First-principles data

[r2SCAN meta-GGA] ZrCoGa₂Al₃ [Cmmm], slab: large (remark: +0.44 eV on another face): adsorption energy of H less that of N by r2SCAN = 1.65 eV